CsK₂BP₂ [I4/mmm, No. 139] by r²SCAN+rVV10 -> ρ 2.34 g/cm3, energy relative to the most stable decomposition products 65 meV/atom, cohesive energy of the solid 3.16 eV/atom